1. amorphous In-Ga-Zn oxide (In:Ga:Zn = 2:3:1), In atom (with a share of the trapped electrons; neighbours O at 2.17, 2.17, 2.18 and 2.34 Å; nearest metal In at 2.80 Å; 4.26 Å from the defect) at an O vacancy holding one H (charge -1; as H on metal; the missing O was bonded to 3 In and 1 Ga; nearest metals Ga at 2.0 Å, In at 2.3 Å, In at 2.3 Å, In at 2.4 Å and Ga at 2.8 Å): r2SCAN ΔSCF (remark: not checked against measurements; a learned potential made the glass; it may ionize in a larger cell; metals trap two of the electrons, and in HSE06 such forms are almost never as stable as charge +1; includes a lasting rearrangement of the glass; without the cell's charged background, about 0.2 eV higher per unit of positive charge) core-level In 3d binding-energy shift (relative to its element's mean in the defect-free film) -0.63 eV
2. reaction Al(C2H5)(Cp)* → Al(Cp)* + C2H5* on Al/Ru-terminated RuAl(110): rev-vdW-DF2 (remark: this method puts whole depositions too far uphill; an adsorbate's ring lies on the surface, and has nearly left its metal) reaction energy (each species adsorbed separately) 0.18 eV
3. CoSi2 (space group Fm-3m), K on Co's site, rich limits set by the pure elements or spontaneous vacancies, ignoring other compounds: DFT (r2SCAN) (remark: not checked against measurements) solution energy (Co-rich, K from bulk K) 6.51 eV, solution energy (Si-rich, K from bulk K) 5.28 eV
4. cleavage of SiCl4* into SiCl3* + Cl* on a tetragonal MoSi2(112) slab terminated by Si and pre-covered by 1.8 C6H6 per nm², 1.65 nm² cell: optB88-vdW//rev-vdW-DF2 (remark: the same calculation in rev-vdW-DF2 missed its lab check on clean surfaces' barriers; the clean surface's cell may differ in width) energy of the transition state less that on the clean surface, both relative to the gas -0.41 eV
5. wurtzite CdSe (space group #186), Ag interstitial (Ag_i): HSE06 + a hydrogenic model with r2SCAN's band mass (remark: a lower state may be missing; spin-orbit coupling matters here, and is left out; less sure for a partly filled d or f shell; this method missed its lab check) transition level above valence band (+1/0) 1.57 eV, transition level below conduction band (+1/0) 0.02 eV
6. ferroelectric Pca2_1 ZrO2(001) film sandwiched between Ir(111) electrodes under short-circuit conditions, 8 cation planes thick, fcc Ir strained to fit the film, abrupt single-domain model, polarization counted from cubic fluorite: r2SCAN+rVV10 (remark: not checked against measurements; the electrode is strained by up to 6.2%) out-of-plane electric field in the film (negative if it opposes the polarization) -0.2 MV/cm
7. α-quartz SiO2 (space group P3221), S on O's site next to Sn on Si's site, charge +1, spin 1/2, about C1 symmetry, nucleus: Si with 3 O at 1.58 to 1.59 Å and 1 S at 2.17 Å, 2.17 Å from the atom with the most spin: PBEsol on HSE06 geometries net spin on the atom (in its Voronoi cell) 0.000 electrons
8. adsorbate-free CaO(100), reaction CaCl2(py)2* + 2 H* (on O) → Ca vacancy holding 2 H + CaCl2(py)2(g) (py = pyridine) at a top Ca atom (originally bonded to 5 O), 1.37 nm² cell: RPBE//r2SCAN+rVV10 (remark: not checked against measurements; a state may be metastable; crowded by its periodic images) desorption energy of the etch product 0.82 eV
9. monoclinic HfO2, Ba–W complex (Ba_Hf–W_Hf), charge -1, spin 1/2, about C1 symmetry, nucleus: O with 1 W at 1.92 Å and 2 Hf at 2.09 to 2.19 Å, 1.92 Å from the atom with the most spin: r2SCAN on HSE06 geometries (remark: in a test radical the isotropic part was over 25% off the all-electron value) isotropic ¹⁷O hyperfine coupling a -9.61 MHz, axial ¹⁷O hyperfine coupling b (A∥ = a + 2b) -9.22 MHz
10. oxygen vacancy near the a-Al2O3/a-InGa3Zn2O8 interface, 2.3 Å into the amorphous InGa3Zn2O8 from interface 2, total charge 0, reaction: the O vacancy + H2 → 2 H on its cations: DFT (r2SCAN) (remark: one path at one site in one model; only one step of a longer route, starting from an intermediate; not checked against measurements) forward barrier 0.44 eV, reverse barrier 1.35 eV, reaction energy (final less initial state) -0.91 eV
11. commensurately strained Al0.25Ga0.75N on (0001) GaN, Ga atom (bonded to 1 H at 1.68 Å and 3 N at 1.91 to 1.93 Å; bonded to the added H; 0.9 Å into the GaN from the interface at the Ga face (0001) of GaN) at an N vacancy with added H (charge 0; 0.9 Å into the GaN from the interface at the Ga face (0001) of GaN) in a stack: r2SCAN ΔSCF on HSE06 geometries (remark: atoms' shifts narrowly missed their lab check; one small model of the interface; the alloy is an ordered stand-in) core-level Ga 2p binding-energy shift (relative to the same atom without the defect) 0.32 eV
12. Mo (space group #229), C-O interstitial pair, 108-site supercell, 3.79 Å apart, sharing 1 host neighbour, C beside 6 Mo, O beside 5 Mo: DFT (r2SCAN) (remark: not checked against measurements; the interaction reaches far, so further shells and periodic images may matter) binding energy (positive if they attract) 0.448 eV
13. H-containing amorphous SiBCN (8 at.% H, simulated as Si28B24N54C8H10), reaction Si-C + CH3OH → Si-OCH3 + H-C of one molecule with one Si-C bond, at one 1.9 Å bond picked as typical, with the attacked Si bonded to 2 N and 2 C, and the leaving C to 2 B and 2 Si at angles of 95°, 115° and 130° to the bond, with the molecule beside it, before it reacts: r2SCAN+rVV10 (remark: the glass is a bond-switching model; other bonds change too) Bader charge of the attacked Si 2.89 e, Bader charge of the leaving C -2.62 e, Bader charge of the molecule's O -1.30 e, Bader charge of the transferred H 0.65 e
14. aqueous-phase complex formation equilibrium [Rh(H2O)6]³⁺ + NO3⁻ ⇄ [Rh(NO3)(H2O)5]²⁺ + H2O, ligand, in any protonation state: nitrate: r2SCAN-D4/SMD//B3LYP-D4 with no outer waters (remark: the same calculation in ωB97M-V/SMD missed its lab check; the method's mean absolute error on like measurements is 10.1 log units) log10 of the binding constant at 25 °C 8.8
15. interstitial oxygen near the interface between amorphous HfO2 and the underlying amorphous InGaZnO4, 4.5 Å into the amorphous InGaZnO4 from interface 2, bonded to 2 O at charge +2, bonded to 1 In + 2 Zn at charge -2, Fermi level at the VBM of amorphous InGaZnO4, against O2 molecules: hybrid DFT (HSE06) (remark: one site in one model; its depth differs with its charge; not checked against measurements) formation energy (charge -1) 3.25 eV
16. Cu(hfac)(cod) adsorbed on Al/Cu-terminated η2-CuAl(001) (axes b < c < a), cod: 1,5-cyclooctadiene, hfac: hexafluoroacetylacetonate: detailed balance with unit sticking on RPBE//rev-vdW-DF2 (remark: the same calculation in rev-vdW-DF2 missed its lab check on binding energies; an adsorbed state has a lower form, perhaps behind a barrier; some starts fell apart, so it may be short-lived) log10 of the desorption rate constant in s⁻¹ (200 °C) 8.0, log10 of the desorption rate constant in s⁻¹ (300 °C) 10.1, log10 of the desorption rate constant in s⁻¹ (400 °C) 11.4